Computed values

amorphous InGaZnO4, Zn atom (bonded to 4 O at 1.91 to 2.05 Å), defect-free, quenched sample 6 by HSE06 on r²SCAN geometries (remark: such values missed their lab check; a learned potential made the glass) => ⁶⁷Zn quadrupolar coupling constant C_Q 47.7 MHz
amorphous indium-zinc oxide (1:1 In:Zn), Zn atom (bonded to 4 O at 1.92 to 2.11 Å), quenched sample no. 1, free of defects by r²SCAN (remark: such values missed their lab check; a learned potential made the glass) => ⁶⁷Zn quadrupolar coupling constant C_Q 24.1 MHz, quadrupolar asymmetry parameter η_Q 0.39